We ran r2SCAN meta-GGA on intermetallic Mg$_6$Rh$_2$Au [P$\bar{3}$m1] and found that its average Mg Bader charge is 1.50 e, its average Rh Bader charge is -3.42 e and its average Au Bader charge is -2.14 e.

When C$_{12}$H$_{16}$Cl$_4$N$_2$Pd [C2/m] is calculated with r²SCAN+rVV10, the average N Bader charge is -1.37 e, the average H Bader charge is 0.15 e, the average Pd Bader charge is 0.67 e, the average C Bader charge is 0.17 e and the average Cl Bader charge is -0.58 e.

When SrAuAs2 [Cmcm] is calculated with r2SCAN meta-GGA, the average Sr Bader charge is 1.47 e, the average Au Bader charge is -0.54 e and the average As Bader charge is -0.47 e.

When SrLaCuGaO$_5$ [Cc] is calculated with r²SCAN+U, the average Sr Bader charge is 1.62 e, the average La Bader charge is 2.15 e, the average Cu Bader charge is 1.14 e, the average Ga Bader charge is 1.85 e and the average O Bader charge is -1.35 e.

When intermetallic Y$_5$Rh$_4$Ir [P4/mmm] is calculated with r2SCAN meta-GGA, the average Y Bader charge is 1.63 e, the average Rh Bader charge is -1.58 e and the average Ir Bader charge is -1.81 e.

When Ca2Rh4CuAs3 [P-4m2] is calculated with r2SCAN meta-GGA, the average Ca Bader charge is 1.43 e, the average Rh Bader charge is -0.52 e, the average Cu Bader charge is 0.06 e and the average As Bader charge is -0.28 e.

When α-MoTe$_2$ is calculated with r²SCAN+rVV10, the average Mo Bader charge is 0.68 e and the average Te Bader charge is -0.34 e.

We ran r2SCAN meta-GGA on Y6Mg2C [C2/m] and found that its average Y Bader charge is 1.07 e, its average Mg Bader charge is -1.61 e and its average C Bader charge is -2.53 e.

We ran r²SCAN+rVV10 on intermetallic CaLa$_2$Bi$_9$ [P4/mmm] and found that its average Ca Bader charge is 1.38 e, its average La Bader charge is 1.44 e and its average Bi Bader charge is -0.47 e.

When MnO$_2$ (manganese oxide) [R$\bar{3}$m] is calculated with r²SCAN+U+rVV10, the average Mn Bader charge is 1.99 e and the average O Bader charge is -1.00 e.

We ran r2SCAN meta-GGA on Y$_5$Rh$_{19}$P$_{12}$ (yttrium rhodium phosphide) [P$\bar{6}$2m] and found that its average Y Bader charge is 1.79 e, its average Rh Bader charge is -0.27 e and its average P Bader charge is -0.31 e.

We ran r2SCAN meta-GGA on CaAu$_6$Si$_2$ (calcium gold silicide) [P4/mmm] and found that its average Ca Bader charge is 1.47 e, its average Au Bader charge is -0.43 e and its average Si Bader charge is 0.56 e.

When intermetallic Rb$_2$LiInBi$_2$ [Ibam] is calculated with r²SCAN+rVV10, the average Rb Bader charge is 0.72 e, the average Li Bader charge is 0.87 e, the average In Bader charge is 0.30 e and the average Bi Bader charge is -1.30 e.

When BaNi$_2$AsP [I4mm] is calculated with r2SCAN meta-GGA, the average Ba Bader charge is 1.31 e, the average Ni Bader charge is 0.09 e, the average As Bader charge is -0.69 e and the average P Bader charge is -0.79 e.

We ran r2SCAN meta-GGA on intermetallic Ca$_3$Mg$_2$Pt$_3$ [P6$_3$/mcm] and found that its average Ca Bader charge is 1.30 e, its average Mg Bader charge is 1.52 e and its average Pt Bader charge is -2.31 e.

We ran r2SCAN meta-GGA on intermetallic SrAu$_4$Sn [C2/m] and found that its average Sr Bader charge is 1.49 e, its average Au Bader charge is -0.51 e and its average Sn Bader charge is 0.54 e.

When Cs2VOF5 [I4mm] is calculated with r2SCAN meta-GGA, the average Cs Bader charge is 0.94 e, the average V Bader charge is 2.49 e, the average O Bader charge is -0.83 e and the average F Bader charge is -0.71 e.

We ran r2SCAN meta-GGA on BaCuAsF [P4/nmm] and found that its average Ba Bader charge is 1.54 e, its average Cu Bader charge is 0.18 e, its average As Bader charge is -0.86 e and its average F Bader charge is -0.86 e.

We ran r2SCAN meta-GGA on La8Rh5Cu [I-4] and found that its average La Bader charge is 1.22 e, its average Rh Bader charge is -1.70 e and its average Cu Bader charge is -1.22 e.

When Ac$_4$ThP$_5$ (actinium thorium phosphide) [I4/m] is calculated with r²SCAN+rVV10, the average Ac Bader charge is 1.82 e, the average Th Bader charge is 2.05 e and the average P Bader charge is -1.87 e.

When SrAc2S4 [I-42d] is calculated with r²SCAN+rVV10, the average Sr Bader charge is 1.52 e, the average Ac Bader charge is 2.05 e and the average S Bader charge is -1.41 e.

When BaTa$_4$O$_6$ (barium tantalum oxide) [P4/mmm] is calculated with r2SCAN meta-GGA, the average Ba Bader charge is 1.60 e, the average Ta Bader charge is 1.63 e and the average O Bader charge is -1.35 e.

We ran r²SCAN+rVV10 on MnTh$_2$Se$_5$ (manganese thorium selenide) [C2/c] and found that its average Mn Bader charge is 1.15 e, its average Th Bader charge is 2.25 e and its average Se Bader charge is -1.13 e.

We ran r2SCAN meta-GGA on La$_2$YB$_{10}$O$_{19}$ [C2] and found that its average La Bader charge is 2.19 e, its average Y Bader charge is 2.05 e, its average B Bader charge is 2.43 e and its average O Bader charge is -1.62 e.